Crystal & Symmetry & Method & Result \\
\hline
YCuSi & I4$_1$md, tetragonal & r2SCAN & absorption cross section per particle volume (C$_{abs}$/V) for a small sphere immersed in water, 400 to 700 nm 27 μm²/μm³; absorption cross section per particle volume (C$_{abs}$/V) for a small sphere immersed in water, 700 to 1350 nm 5.7 μm²/μm³ \\
MnV$_3$(PO$_4$)$_4$ & Pm, monoclinic & r2SCAN+U shifted to the HSE06 gap & calculated blueshift of the absorption onset from the bandgap 0.15 eV; photon energy at which the direct absorption coefficient reaches 10 μm⁻¹ 1.11 eV; coefficient of direct absorption for 589 nm light 2.8 per μm; η$_{max}$ of an ideal 0.5 μm thick solar cell (direct transitions only) 25.9 % \\
Cr2MoSiO6 & P1 & r2SCAN+U & average Bader charge of Cr 1.67 e; average Bader charge of Mo 1.92 e; average Bader charge of Si 3.31 e; average Bader charge of O -1.43 e \\
MgUB2O7 & Pbcm & r2SCAN & U 6d electron count per atom (filled states) 1.6; occupied U 6d band centre relative to the VBM -3.19 eV; U 5f electron count per atom (filled states) 2.5; occupied U 5f band centre relative to the VBM -1.68 eV; B 2p electron count per atom (filled states) 1.0; occupied B 2p band centre relative to the VBM -4.11 eV \\
SrIr$_4$Zn$_8$ & I4/mmm, tetragonal & r2SCAN & spectral width of the indefinite-permittivity range 0.00 eV; average interband ε₂ between 800 and 2500 nm 27 \\
Ba$_2$GeS$_4$ & P2$_1$/m, monoclinic & r2SCAN+rVV10 & formation energy per atom -1.7 eV per atom \\
Sc$_3$RhGaAl$_2$Si$_2$ & Amm2, orthorhombic & r2SCAN & formation energy per atom -0.9 eV per atom \\
SrPd4Ga6 & P-6m2 & r2SCAN & maximum ρλ over the transport axes 22.6 ×10⁻¹⁶ Ω m² \\
HfNbSnC & P63mc & r2SCAN & shortest Nb–C distance 2.23 Å; shortest Hf–C distance 2.25 Å; shortest Nb–Sn distance 2.97 Å \\
Y$_4$GeSbSe$_2$ & P2/m, monoclinic & r2SCAN+rVV10 & plasma energy 3.70 eV; Fermi-surface rms average of v$_F$ 7.66 ×10⁵ m/s; ρ$_{0λ}$ product 27.6 ×10⁻¹⁶ Ω m²; plasma frequency along the direction where it is lowest 3.62 eV; max. plasma freq. 3.79 eV; resistivity–mean free path product along the best axis 26.4 ×10⁻¹⁶ Ω m² \\
CrRhTaO$_6$ & P4$_2$nm, tetragonal & r2SCAN+U & average Bader volume of Cr 7.4 Å³; average Bader volume of Rh 11.0 Å³; average Bader volume of Ta 9.0 Å³; average Bader volume of O 11.5 Å³ \\
SrYMg$_4$ & F$\bar{4}$3m, cubic & r2SCAN & absorption cross section per particle volume (C$_{abs}$/V) for a small sphere immersed in water, 400 to 700 nm 27 μm²/μm³; absorption cross section per particle volume (C$_{abs}$/V) for a small sphere immersed in water, 700 to 1350 nm 3.7 μm²/μm³ \\